Calculated properties

Q: What does HSE06 ΔSCF on r²SCAN+rVV10 geometries give for a surface O atom (bonded to Si, and to Si of the adsorbate; 0.4 Å below the adsorbate-free surface's top heavy atom) beside the adsorbed product of the step O-SiH(NMe2)2* → O-SiH(NMeCH2)* + HNMe2 (earlier: SiH(NMe2)3 binds at O-H and loses NMe2 as HNMe2) on a-SiO2 (4.1 OH/nm²) (θ = 0.69 nm⁻²) (remark: its lab check passed, but had no case like this; one small patch, and a learned potential made the glass; the surface is metastable, as it has a lower form; the product may have lower forms)?
A: The oxygen 1s ionisation energy referred to the adsorbate-free surface's vacuum level after calibration against a single measured line is 538.43 eV and the EB(O 1s) − EB(substrate O 1s) is 0.26 eV.

Q: What does r²SCAN ΔSCF on r²SCAN+rVV10 geometries give for an O atom (bonded to C and Al, and to Hf of the surface) of intact adsorbed AlMe2(OiPr) on hydroxylated monoclinic HfO2(-111), with 2.3 terminal OH and 2.3 bridging OH per nm² (coverage 0.76 per nm²) (remark: its lab check passed, but had no case like this)?
A: The oxygen 1s ionisation energy referred to the adsorbate-free surface's vacuum level after calibration against a single measured line is 536.35 eV, the EB(O 1s) − EB(substrate O 1s) is 1.15 eV, the O 1s CLS in the initial-state approximation, relative to the substrate peak is 0.38 eV and the screening component of the substrate-referenced oxygen 1s binding-energy shift is 0.77 eV.